Mg2Cd3STe4 [Imm2] | PBEsol | lowest q = 0 optical phonon frequency ν$_{opt}$ (minus sign if imaginary) 27.03 cm⁻¹
Sc$_4$HfN$_4$ [R$\bar{3}$m] | PBEsol | lowest q = 0 optical phonon frequency ν$_{opt}$ (minus sign if imaginary) 101.6 cm⁻¹
Zr3NbGa2C2 [P3m1] | PET-OMAD-S (machine-learned potential) | lowest q = 0 optical phonon frequency ν$_{opt}$ (minus sign if imaginary) 69.80 cm⁻¹
MnSnS4 [P2/m] | LDA | lowest q = 0 optical phonon frequency ν$_{opt}$ (minus sign if imaginary) 106.5 cm⁻¹